Computed values

r²SCAN run on monoclinic ZrO2, Va(O)-Ca(Zr) complex, charge -2, on the O site with 3 Zr at 2.05 to 2.16 Å, atom: Zr with 6 O at 2.05 to 2.33 Å, 2.0 Å from the defect (remark: the vacancy's electrons may be shared out unevenly) finished: net Bader charge on Zr in the ground state = 2.07 e, defect-induced change in the Bader charge on zirconium = -0.59 e